First-principles data

gas-phase reaction Ca(Me-amd)2 + H2O → Ca(OH)(Me-amd) + HMe-amd, Me-amd: N,N'-dimethylacetamidinato by ωB97M-V//PBE0-D3(BJ) (remark: not checked against measurements) => reaction enthalpy at 298 K 34.1 kJ/mol, Gibbs energy of reaction at 298 K and 1 bar 22 kJ/mol, Gibbs energy of reaction at 500 K and 1 bar 12 kJ/mol, Gibbs energy of reaction at 700 K and 1 bar 2 kJ/mol
neutral Li atom interacting with a neutral Cd atom in vacuum, lowest electronic state found, relative to the separate atoms by scalar-relativistic LDA (remark: not checked against measurements) => interaction energy (2.4 Å apart) -0.153 eV, interaction energy (2.6 Å apart) -0.295 eV
reaction CN* → C* + N* on Al-terminated θ-CuAl2(001) by RPBE//rev-vdW-DF2 (remark: the surface itself rearranges) => activation barrier from the adsorbed reactant 1.71 eV
gaseous NiH⁻, triplet, anion of: nickel monohydride by B2GP-PLYP-D3(BJ)//ωB97X-D3(BJ) (remark: the singlet is spin-contaminated, so the true gap is probably about twice this; a ground state's spin is unsure) => electronic energy of the singlet relative to the triplet -0.58 eV
alpha-Al2O3 in R-3c, interstitial C, charge +1, spin 1/2, about C1 symmetry, nucleus: O with 1 C at 1.45 Å and 3 Al at 1.94 to 2.08 Å, 1.45 Å from the atom with the most spin by HSE (remark: this charge is never the stable one) => isotropic ¹⁷O hyperfine coupling a -8.87 MHz, axial ¹⁷O hyperfine coupling b (A∥ = a + 2b) -8.95 MHz, quadrupole coupling eQVzz/h of ¹⁷O -6.74 MHz, field-gradient asymmetry η 0.27, net spin on the atom (in its Voronoi cell) 0.048 electrons, net s spin on the atom (in its PAW sphere) 0.001 electrons
an isolated pair of neutral He and N atoms, lowest electronic state found, the interaction energy over the bare nuclei's repulsion by scalar-relativistic r2SCAN (remark: not checked against measurements) => screening function (0.6 Å apart) 0.0644, screening function (0.7 Å apart) 0.0425, screening function (0.8 Å apart) 0.0306, screening function (0.9 Å apart) 0.0247, screening function (1 Å apart) 0.0221, screening function (1.1 Å apart) 0.0213
aluminum nitride, (Zr_Al + V_N) complex, in its lowest form at each charge by r²SCAN (remark: not checked against measurements) => relaxation volume (charge +1, Fermi level at the valence band top) 5.9 Å³, relaxation volume (charge +1, Fermi level at the conduction band bottom) 12.7 Å³, slope of the formation energy with tensile biaxial strain in the (001) plane (charge +1, Fermi level at the valence band top) -44 meV/%, slope of the formation energy with tensile strain under uniaxial stress along [100] (charge +1, Fermi level at the valence band top, minimum over orientations) -28 meV/%, slope of the formation energy with tensile strain under uniaxial stress along [100] (charge +1, Fermi level at the valence band top, maximum over orientations) 9 meV/%
dihafnium silicide in I4/mcm, #140, jump of one matrix hafnium atom into an adjacent vacant hafnium site, 3.11 Å jump with fractional vector 0.19, -0.19, -0.5 by r2SCAN + a wind-force scattering model (remark: this method missed its lab check; its sign is often wrong in transition metals) => electron-wind coefficient K, the wind's effective charge times the resistivity (negative if pushed along the electron flow) (current along the jump) 405 μΩ cm, electron-wind coefficient K, the wind's effective charge times the resistivity (negative if pushed along the electron flow) (current along c) 143 μΩ cm, electron-wind coefficient K, the wind's effective charge times the resistivity (negative if pushed along the electron flow) (current across c) 991 μΩ cm
HfC in Fm-3m by PBEsol on rescaled r2SCAN geometries => formation energy -1.01 eV/atom [experimental value: formation enthalpy -230.1 kJ/mol (298 K)]
dangling bond on a Si atom with two Si-Ge bonds and one Si-Si bond near the interface of a HfO2/SiO2 gate stack on Si0.75Ge0.25(001) pseudomorphically strained to Si, 0.6 Å into the Si0.75Ge0.25 from interface 4, the lower (001) face of Si0.75Ge0.25 against SiO2, total charge 0, reaction: Si• + H2 → Si-H + H by r²SCAN (remark: one path at one site in one model; the released atom ends up bonded, not free; an end point may not be fully relaxed; the path dips below its end; the same calculation in HSE06 missed its lab check) => reverse barrier 0.42 eV, reaction energy (final less initial state) 0.57 eV
rhodium, interstitial nitrogen (N_i) diffusion, path: the lowest for long-range travel by RPBE (remark: the same calculation in PBEsol missed its lab check) => migration volume (positive if pressure raises the barrier) 3.0 Å³, slope of the migration barrier with tensile biaxial strain in the (111) plane (minimum over orientations) -182 meV/%, slope of the migration barrier with tensile biaxial strain in the (111) plane (maximum over orientations) -28 meV/%, slope of the migration barrier with tensile strain under uniaxial stress along [100] -18 meV/%
clean C54-TiSi2(001), reaction HfCp2Me2 → Hf(C5H5)Me2* + C5H5* (HfCp2Me2 = bis(cyclopentadienyl)dimethylhafnium), 1.57 nm² cell by RPBE//r2SCAN+rVV10 (remark: not checked against measurements; other bonds change too; the slab has a lower form) => reaction energy (from the separated reactants to the adsorbed products) -0.11 eV
diamond cubic Si in Fd-3m, W on Si's site, charge 0, spin 1, about Td symmetry, nucleus: Si with 3 Si at 2.36 Å and 1 W at 2.45 Å, 2.45 Å from the atom with the most spin, mean of 4 alike by PBEsol on HSE06 geometries (remark: the isotropic part lacks core polarization) => isotropic ²⁹Si hyperfine coupling a 23.6 MHz, axial ²⁹Si hyperfine coupling b (A∥ = a + 2b) 0.58 MHz
the reactant complex of the gas-phase abstraction TiCpCl3 + H → TiCpCl2 + HCl, doublet by PBE0-D3(BJ)//ωB97X-D3(BJ) (remark: not checked against measurements) => enthalpy at 298 K relative to the separated reactants 0.1 kJ/mol
clean (111) facet of Pt, MoCl5 adsorbed on a full inhibitor layer of acetylacetone (enol) (bound by Hacac → C5H7O2* + ½ H2; 2.4 per nm²), less one molecule per cell,, 1.67 nm² cell by rev-vdW-DF2//r2SCAN+rVV10 (remark: not checked against measurements; its electronic state is in doubt) => molecular adsorption energy (negative if bound) -2.33 eV
amorphous In-Zn-O with In:Zn = 1:1, O atom (bonded to 2 In and 1 Zn; to 3 In and 1 Zn without the defect; 3.91 Å from the defect) at an O vacancy (charge +2; the missing O was bonded to 3 In and 1 Zn; nearest metals In at 2.1 Å, Zn at 2.5 Å, In at 2.6 Å, In at 2.6 Å and In at 3.5 Å) by r²SCAN (remark: not checked against measurements; a learned potential made the glass; includes a lasting rearrangement of the glass; without the cell's charged background, about 0.2 eV higher per unit of positive charge; with the core hole its sign may differ) => initial-state O 1s binding-energy shift (relative to its element's mean in the defect-free film) -0.69 eV, initial-state O 1s binding-energy shift (relative to the same atom without the defect) -0.46 eV
monoclinic gallium oxide, P_O center, threefold (two tetrahedral Ga neighbors) O site, charge -1, P relaxed off the site by HSE => distance from P to Ga (the 3 nearest Ga among the neighbors of P and of its starting site) 2.17 Å, stretching force constant between P and Ga (the 3 nearest Ga among the neighbors of P and of its starting site) 14.4 eV/Å²
first intermediate in the aqueous cleavage of the Si-Si bond of SiH(SiH3)2-SiH3 (a cluster model of silicon) by F⁻ with NH4⁺, 3 further explicit waters, etchant at 1 mol/L, its parts already together, associative path; at this point: adduct by B3LYP-D4/C-PCM => Si-Si distance (bond to the leaving group) 2.344 Å, Si-F distance (new bond) 1.912 Å, angle between the new bond and the bond to the leaving group 91 degrees
a single Cu adatom on W(110) with Zn in a quarter of its top layer by GGA-PBEsol (remark: the same calculation in r2SCAN+rVV10 missed its lab check on metal adatoms; the added element's arrangement is assumed) => adsorption energy from the free atom (negative if bound) -3.852 eV
aluminum arsenide in F-43m, #216, cleavage fracture on (110) planes, cut between atomic planes 2.01 Å apart, with Al and As outermost on both sides by r²SCAN (remark: not checked against measurements) => relaxed work of separation (both faces together, in the 1×1 cell) 1.72 J/m², rigid work of separation (both faces together, unrelaxed) 2.76 J/m², peak traction (in rigid separation) 17.5 GPa, opening at the peak traction 0.66 Å, rigid work of separation per broken bond 1.96 eV
Si–O bond cleavage in Si(NHSiH3)(OSiH3)(OH)-OSiH3 (silicon oxynitride cluster model) via acid hydrolysis with H3O⁺ in water, 3 further explicit waters, etchant at 1 mol/L, associative path by r2SCAN-D4/SMD//B3LYP-D4 (remark: this method missed its lab check; the change with temperature is unreliable) => log10 of the Eyring rate per bond in s⁻¹ (80 °C, 1 mol/L of etchant) 2.4, log10 of the Eyring rate per bond in s⁻¹ (160 °C, 1 mol/L of etchant) 2.6
dissociation of adsorbed SiCl3I into SiCl3* and I* on Si-terminated NiSi2(111) by rev-vdW-DF2 (remark: this method missed its lab check) => activation barrier from the adsorbed reactant 0.42 eV, energy of the transition state relative to the gas-phase reactant -0.07 eV
SiO2(101) (α-cristobalite, single SiOH: 4.9 nm⁻²), intact adsorbed GaCl3, coverage 0.61 per nm² by r2SCAN on r2SCAN+rVV10 geometries => shift of the vacuum level by the adsorbate (relative to the adsorbate-free surface) 0.45 eV
gaseous HfCl2(NMe2)2, name: dichlorobis(dimethylamido)hafnium by binary-encounter-Bethe (BEB) theory on Hartree-Fock orbitals with an ωB97M-V threshold (remark: not checked against measurements; Hartree-Fock's electronic state may differ from DFT's) => peak total electron-impact ionization cross section 24.8 Å², electron energy at the peak of the ionization cross section 75 eV